gaseous GaCl(NSi2H6), name: chloro(disilylamido)gallium by ωB97M-V//ωB97X-D3(BJ) (remark: not checked against measurements) → adiabatic ionization energy 7.30 eV
gaseous Al(iBu), name: isobutylaluminium by r²SCAN-D4//ωB97X-D3(BJ) → adiabatic ionization energy 6.95 eV
gaseous NI2, name: nitrogen diiodide by r²SCAN-D4//ωB97X-D3(BJ) (remark: not checked against measurements; a ground state's spin is unsure) → adiabatic ionization energy 8.80 eV
gaseous ZrI4, name: zirconium tetraiodide by ωB97M-V//ωB97X-D3(BJ) (remark: not checked against measurements) → adiabatic ionization energy 9.30 eV, adiabatic electron affinity 2.31 eV
gaseous FeO(OH)2, name: dihydroxooxoiron by CCSD(T)//ωB97X-D3(BJ) (remark: not checked against measurements; a ground state's spin is unsure) → adiabatic ionization energy 10.11 eV
gaseous SiHI2, name: diiodosilyl radical by B2GP-PLYP-D3(BJ)//ωB97X-D3(BJ) → adiabatic ionization energy 7.32 eV
gaseous CuF2, name: copper difluoride by PBE0-D3(BJ)//ωB97X-D3(BJ) (remark: not checked against measurements; a ground state's spin is unsure) → adiabatic ionization energy 12.77 eV
gaseous BFBr, name: bromofluoroboron by r²SCAN-D4//ωB97X-D3(BJ) → adiabatic ionization energy 7.85 eV
gaseous Cr(CO)3, name: tricarbonylchromium by B2GP-PLYP-D3(BJ)//ωB97X-D3(BJ) (remark: this method's mean absolute error is over its lab check's limit; a ground state's spin is unsure) → adiabatic ionization energy 5.77 eV
gaseous [CuBr]2, name: copper monobromide dimer by ωB97M-V//ωB97X-D3(BJ) (remark: not checked against measurements) → adiabatic ionization energy 8.91 eV, vertical electron affinity 0.50 eV, adiabatic electron affinity (the anion is rearranged) 1.44 eV, anion vertical detachment energy (the anion is rearranged) 2.27 eV
gaseous CoF(OH), name: fluoro(hydroxo)cobalt by CCSD(T)//ωB97X-D3(BJ) (remark: not checked against measurements) → adiabatic ionization energy 10.04 eV
gaseous Rh(CO)(NCMe), name: (acetonitrile)(carbonyl)rhodium by ωB97M-V//ωB97X-D3(BJ) (remark: not checked against measurements; a ground state's spin is unsure) → adiabatic ionization energy 6.55 eV
gaseous Mo(CO)2, name: dicarbonylmolybdenum by CCSD(T)//ωB97X-D3(BJ) (remark: a large triples correction; a ground state's spin is unsure) → adiabatic ionization energy 6.81 eV
gaseous GeCl2(OiPr), name: dichloro(isopropoxo)germanium by PBE0-D3(BJ)//ωB97X-D3(BJ) (remark: not checked against measurements; the ion is at best metastable) → adiabatic ionization energy 7.85 eV
gaseous Ir(OMe), name: methoxoiridium by CCSD(T)//ωB97X-D3(BJ) (remark: not checked against measurements) → adiabatic ionization energy 8.34 eV, vertical electron affinity 1.36 eV
gaseous ZrI2, name: zirconium diiodide by B2GP-PLYP-D3(BJ)//ωB97X-D3(BJ) (remark: not checked against measurements) → adiabatic ionization energy 6.93 eV
gaseous NHF, name: fluorohydridonitrogen by PBE0-D3(BJ)//ωB97X-D3(BJ) (remark: not checked against measurements; a ground state's spin is unsure) → adiabatic ionization energy 11.73 eV
gaseous PHMe2, name: dimethylphosphine by r²SCAN-D4//ωB97X-D3(BJ) (remark: not checked against measurements) → adiabatic ionization energy 8.03 eV
gaseous CHClBrI, name: bromochloroiodomethane by CCSD(T)//ωB97X-D3(BJ) (remark: not checked against measurements) → adiabatic ionization energy (the cation is rearranged) 9.61 eV, vertical electron affinity 0.29 eV, adiabatic electron affinity (the anion is in loosely held pieces) 1.48 eV, anion vertical detachment energy (the anion is in loosely held pieces) 3.38 eV
gaseous Ru(OMe)2, name: dimethoxoruthenium by r²SCAN-D4//ωB97X-D3(BJ) (remark: not checked against measurements; a ground state's spin is unsure) → adiabatic ionization energy 7.63 eV
gaseous AlH2(hmds), name: (bis(trimethylsilyl)amido)dihydridoaluminium by r²SCAN-D4//ωB97X-D3(BJ) (remark: not checked against measurements) → adiabatic ionization energy 7.84 eV, adiabatic electron affinity 0.49 eV, anion vertical detachment energy 1.41 eV
gaseous OsI, name: osmium monoiodide by PBE0-D3(BJ)//ωB97X-D3(BJ) (remark: not checked against measurements; includes a large, rough spin-orbit shift) → adiabatic ionization energy 8.14 eV, adiabatic electron affinity 1.88 eV
gaseous AlHEt, name: ethylhydridoaluminium by ωB97M-V//ωB97X-D3(BJ) → adiabatic ionization energy 6.38 eV
gaseous GaMe3, name: trimethylgallium (TMGa) by CCSD(T)//ωB97X-D3(BJ) (remark: not checked against measurements) → adiabatic ionization energy 8.67 eV